| formula | symmetry | method | remark | E_form [eV/atom] |
|---|---|---|---|---|
| CdHg₂S₃ | P3m1 | DFT-LDA | doubtful: it includes the strain energy of another functional's geometry | -0.40 |